pyrochlore La<sub>2</sub>Hf<sub>2</sub>O<sub>7</sub> (Fd-3m, #227) by PBE0 => enthalpy of formation -3.71 eV atom⁻¹
thortveitite-type Sc<sub>2</sub>Ge<sub>2</sub>O<sub>7</sub> by HSE06 => enthalpy of formation -2.66 eV atom⁻¹